## Ge2As3P (Pmm2), (100) surface
r2SCAN meta-GGA results
surface energy: 0.72 J/m²

## (11-23)-oriented KAl3SnP4 surface (No. 160)
r²SCAN+rVV10 results
remark: may be polar
surface energy: 1.06 J/m²

## (0 0 1)-oriented Ru5Si3 surface (No. 55)
r2SCAN meta-GGA results
surface energy: 2.27 J/m²

## (0001)-oriented Sr5Ta4O15 surface (No. 164)
r²SCAN+rVV10 results
surface energy: 1.13 J/m²

## (1 0 0)-oriented cubic CaIn2S4 surface
r2SCAN meta-GGA results
remark: may be polar
surface energy: 0.65 J/m²

## (1 0 1)-oriented Zn3Te2S surface (No. 9)
r2SCAN meta-GGA results
surface energy: 0.35 J/m²

## (1 1 0)-oriented Cs4VSe4 surface (No. 142)
r2SCAN meta-GGA results
surface energy: 0.21 J/m²

## (10-13)-oriented ZrBeB surface (No. 194)
r2SCAN meta-GGA results
surface energy: 2.67 J/m²

## (1 1 4)-oriented Y3AlSi5 surface (No. 109)
DFT (PBEsol) results
surface energy: 0.88 J/m²

## (3 1 0)-oriented LiDy2Rh surface (No. 225)
DFT (PBEsol) results
surface energy: 1.08 J/m²

## (1 1 0)-oriented BaNiO2 surface (No. 63), non-spin-polarized
r²SCAN+U results
surface energy: 0.76 J/m²

## (10-11)-oriented Li8Sb surface (No. 164)
r2SCAN meta-GGA results
surface energy: 0.55 J/m²

## (1 0 2)-oriented CuHg2GaTe4 surface (No. 82)
r²SCAN+rVV10 results
surface energy: 0.38 J/m²

## Cd3Si6As8 (P4332), (210) surface
r²SCAN+rVV10 results
remark: perhaps lowered by a distortion
surface energy: 0.93 J/m²

## (01-13)-oriented ordered Ga0.5Al0.5N surface (No. 156)
r2SCAN meta-GGA results
surface energy: 2.73 J/m²

## (1 2 1)-oriented Mo2B surface (No. 87)
r2SCAN meta-GGA results
surface energy: 3.29 J/m²